{"compound": "Mo", "space_group": "Im-3m", "system": "at 8 GPa", "observed": "Mo (Im-3m) at ambient pressure: melting point = 2620 °C (approximate)", "method": "DFT-PBEsol", "DOS near E_F (about ±0.2 eV) [states/eV per atom]": 0.606, "mean Fermi velocity ⟨v_F⟩ [10⁵ m/s]": 8.269, "melting temperature T_m [K]": 3063}
{"compound": "TiSe2", "system": "sheet, -1% biaxial strain in its plane", "method": "DFT-PBE", "DOS near E_F (about ±0.2 eV) [states/eV per atom]": 0.297, "E_strain [meV per atom]": 2.237, "mean in-plane 2D stress (positive = tensile) [N/m]": -0.698}